DFT results

formula	space group	case	method	remark	result
Ta4CN	C2/m	-	r²SCAN	-	ΔEf -0.84 eV atom⁻¹
Ir5Al4Ge	P4/mmm	+2% uniaxial strain along [110]	PBEsol	-	DOS near EF (about ±0.2 eV) 0.367 states/eV per atom; σ (uniaxial, tension positive) 3.763 GPa
half-Heusler ScAuSn	-	at 4 GPa	HSEsol	-	calculated Eg 0.32 eV
Ag2InAlTe4	I-4	-	PBEsol	-	incompressibility 47 GPa
In2Al2P3As	Pmm2	-	r²SCAN	-	a 4.046 Å; lattice constant b 4.059 Å; lattice parameter c 11.50 Å; density ρ 3.969 g/cm^3; average nearest-neighbor distance ⟨dNN⟩ 2.459 Å
Sr2SeTe	R-3m	-	PBEsol	-	density ρ 4.815 g/cm^3; average nearest-neighbor distance ⟨dNN⟩ 3.173 Å; a 4.525 Å; lattice parameter c 22.27 Å; average distance from the Sr site to its 6 nearest neighbors 3.206 Å
Al3P2Sb	P3m1	-0.8% uniaxial strain along [11-20]	PET-OMAD-S+D3(BJ) (machine-learned potential)	-	average κL at 300 K 21.89 W/m·K; phonon thermal conductivity perpendicular to the c-axis at 300 K 26.34 W/m·K; lattice thermal conductivity in the c direction at 300 K 13.00 W/m·K; direction-averaged lattice contribution to the thermal conductivity at 300 K with every element isotopically pure 22.06 W/m·K
Nb2Pd3	Immm	+1.5% uniaxial strain along [010]	HSE06	-	calculated Eg 0.00 eV
Sr2Au3Ge	R-3m	-1.5% biaxial strain in the (0001) plane	HISS	-	DOS near EF (about ±0.2 eV) 0.404 states/eV per atom; strain energy 1.789 meV atom⁻¹; average in-plane stress (tensile positive) -0.859 GPa
yttrium pyrogermanate	C2/m	-	evGW0@r²SCAN	-	calculated Eg 6.76 eV
TiW4	R-3m	on the lattice of TiTa4	PBEsol	-	wavenumber of the lowest-lying optical phonon at the Brillouin zone centre (negative if imaginary) 132.6 cm^-1
MgCd3Te4	P3m1	on the lattice of MgZn3Te4	PBEsol	without LO-TO splitting	highest Γ-point phonon frequency 315 cm^-1
ScLiGaAl	Pmmm	-	HSE06	without LO-TO splitting	highest Γ-point phonon frequency 404 cm^-1
Au2AgIn	P4/mmm	-	PET-OMAD-S (machine-learned potential)	-	wavenumber of the lowest-lying optical phonon at the Brillouin zone centre (negative if imaginary) 49.97 cm^-1
Al2Te2ClBr	Cm	-	HSE06+D3	-	a 15.36 Å; lattice constant b 4.064 Å; lattice parameter c 6.520 Å; density ρ 3.467 g/cm^3; average nearest-neighbor distance ⟨dNN⟩ 2.337 Å; interaxial angle β in the conventional cell 92.08 degrees
C40 NbSi2	P6222	-	HSE06	-	DOS near EF (about ±0.2 eV) 0.295 states/eV per atom
lithium metasilicate	Cc	-	HSE06	-	calculated smallest valence-to-conduction band gap at the same k-point 7.273 eV
Cd4Cu	I4/mmm	-	BEEF-vdW	-	DOS near EF (about ±0.2 eV) 0.378 states/eV per atom
CaTiPt2Ge	I-4m2	-	HISS	-	wavenumber of the lowest-lying optical phonon at the Brillouin zone centre (negative if imaginary) 90.68 cm^-1
Pt2AuZn3	P4/mmm	at 4.5 GPa	OFR2	-	mean atomic volume 14.2 Å3/atom
MgBeC4	Cmmm	-	HSE06+BSE	-	refractive index n at 589 nm with electron-hole interaction 2.314
Nb2CSi	Imm2	on the lattice of W2CSi	r²SCAN+rVV10+SOC	doubtful: the cells may differ in a second way, such as a distortion that only some of them made, so their differences needn't come from the stated change	DOS near EF (about ±0.2 eV) 0.405 states/eV per atom; average Fermi velocity 3.702 10⁵ m/s
TiNi4Al5	P4/mmm	-	r²SCAN	-	room-temperature resistivity 12.9 micro-ohm cm
Li2V2Se5S	P1	-	PBEsol	doubtful: it relaxed to a cell whose proportions differ from the given one's by over 8%	ΔEf -0.60 eV atom⁻¹